Computed values

Task: estimate the DFT-PBE result for trigonal Al2GaN3 (space group P3m1, no. 156) (+3% shear deformation between [11-20] and [1-100]).
Answer: hole effective mass mh* harmonically averaged over directions 0.579 m_e, elastic strain energy 4.071 meV per atom and σ_shear 3.845 GPa

Task: estimate the DFT (r2SCAN) result for calcite-type SrCO3 (space group R-3c) (+1.5% uniaxial strain along [1-100]).
Answer: CBM effective mass 0.68 m_e

Q: What does DFT-PBE give for orthorhombic ZrSnSr2O6 (space group Amm2, no. 38) (remark: doubtful)?
A: The hole effective mass mh* harmonically averaged over directions is 1.387 m_e.

Q: What does DFT (r2SCAN) give for monoclinic SnCo3Nb3GeSi2 (space group Pm, no. 6) (+2% [100] uniaxial strain)?
A: The cell parameter a is 6.284 angstrom, the ρ is 7.500 g/cm^3 and the average distance from each atom to its closest neighbor is 2.382 angstrom.

Task: estimate the HSE06@PBE result for trigonal GaInP2 (space group P3m1, no. 156) (-1% [0001] uniaxial strain).
Answer: calculated Eg (direct) 1.435 eV
As measured, unstrained Ga0.5In0.5P (alloy, F-43m) has a band gap of 1.9 eV (298 K, direct, random alloy (disordered Ga/In)).

Task: estimate the SevenNet-0 (machine-learned potential) result for orthorhombic Cr2NF2Cl (space group Pmmm, no. 47).
Answer: lowest ω_opt(Γ) (< 0 if imaginary) -148.2 cm-1

Task: estimate the DFT-PBEsol result for orthorhombic NiPtV (space group Imm2, no. 44).
Answer: V/N 12.6 Å³/atom

Q: What does DFT-PBEsol give for α-lithium aluminum oxide (space group R-3m, no. 166)?
A: The lowest ω_opt(Γ) (< 0 if imaginary) is 255.8 cm-1 and the one-third of the trace of the high-frequency dielectric tensor is 3.113.